compound, space group, case, theory, result
Y3N2, "R-3m, #166", (01-18) surface plane, r2SCAN+D4, electron work function 2.32 eV
Nb3Te2, I4/mmm, -, rev-vdW-DF2, atomic volume 22.4 Å³ per atom
rock salt HgPo, -, -, DFT-HSE06, calculated E_gap 0.00 eV
In31SbSe32S16, Cm, -, HSEsol, atomic volume 32.8 Å³ per atom
NaTl, Fd-3m, -, DFT-r2SCAN, theoretical density 7.19 g cm⁻³; E_compound − E_competing phases -16 meV/atom; atomization energy per atom 1.75 eV atom⁻¹; total DOS at the Fermi energy 0.26 per eV per atom
thortveitite-type V2Mn2O7, -, -, r2SCAN+U+rVV10, ΔHf -2.31 eV atom⁻¹
Zr5Ge4, "P4_12_12, #92", -, DFT-r2SCAN, E_surf for the lowest-energy termination of the most easily formed face 1.58 J m-2; work function of the most stable termination of the lowest-energy surface 3.73 eV
AgZnGaSe3, C2221, -, r2SCAN+rVV10, total magnetic moment per atom 0.00 μB/atom